compound & space group & theory & result \\
\hline
Na3SmTm2Se6 & C2/m & r²SCAN+rVV10 & m$_h$* along a 0.55 m_e; m*$_h$,b 0.55 m_e; m$_h$* (⊥ ab plane) 2.8 m_e \\
rhombohedral RbCeON & No. 160 & r²SCAN & basal-plane hole effective mass 2.6 m_e; hole effective mass along c 25 m_e \\
orthorhombic LiH$_2$At & No. 63 & r²SCAN+rVV10 & m*$_h$,b 0.94 m_e; hole effective mass along c 1.9 m_e; m$_h$* along a 2.8 m_e \\
monoclinic Na$_2$Sc$_2$RuO$_6$ & No. 12 & r²SCAN & valence-band hole effective mass at an angle of 11° to the reciprocal axis c* 20 m_e; m*$_h$,b 20 m_e \\
Rb2MnZr3S8 & R3m & r²SCAN+rVV10 & basal-plane hole effective mass 1.6 m_e \\
monoclinic Cs$_4$HI$_2$Br & No. 10 & r²SCAN+rVV10 & m*$_h$,b 6.3 m_e; hole effective mass along a direction 2° from [10−1] 16 m_e; hole effective mass along a direction 2° from [101] 34 m_e \\
rhombohedral SrSnTe$_2$ & No. 166 & r²SCAN+rVV10 & basal-plane hole effective mass 0.39 m_e; hole effective mass along c 0.48 m_e \\
monoclinic C$_{12}$H$_8$CuI$_2$N$_2$O$_4$ & No. 14 & r²SCAN+rVV10 & hole effective mass m$_h$* at 3° from the (100) normal 12 m_e; valence-band hole effective mass at an angle of 3° to c 36 m_e \\
CsSnI$_2$Br perovskite & No. 123 & r²SCAN+rVV10 & basal-plane hole effective mass 0.033 m_e; hole effective mass along c 0.070 m_e \\
CmOAt & P4/nmm & r²SCAN+rVV10 & basal-plane hole effective mass 0.51 m_e; hole effective mass along c 8.6 m_e \\
tetragonal BaHgBr$_4$ & No. 88 & r²SCAN+rVV10 & basal-plane hole effective mass 2.2 m_e; hole effective mass along c 10 m_e \\
rhombohedral Sr$_3$YIrO$_6$ & No. 167 & r²SCAN & basal-plane hole effective mass 3.9 m_e; hole effective mass along c 6.3 m_e \\
monoclinic calcium magnesium tungstate & No. 14 & r²SCAN & hole effective mass m$_h$* at 7° from the (100) normal 6.4 m_e; valence-band hole effective mass at an angle of 7° to c 16 m_e; m*$_h$,b 20 m_e \\
trigonal Ra$_3$HgGe$_2$O$_8$ & No. 164 & r²SCAN & basal-plane hole effective mass 2.1 m_e; hole effective mass along c 2.5 m_e \\
monoclinic niobium oxide dichloride & No. 12 & r²SCAN+rVV10 & hole effective mass m$_h$* at 5° from the (100) normal 16 m_e; valence-band hole effective mass at an angle of 5° to c 24 m_e; m*$_h$,b 25 m_e \\
orthorhombic Gd$_3$UO$_4$Br$_4$ & No. 38 & r²SCAN+rVV10 & m*$_h$,b 5.2 m_e; m$_h$* along a 9.4 m_e \\